Within r²SCAN, Pt₂GeSi (No. 51) ((001) plane strained biaxially by +2%, remaining dimensions unchanged) (remark: doubtful) is found to have an energy relative to the unstrained cell of 12.51 meV/atom.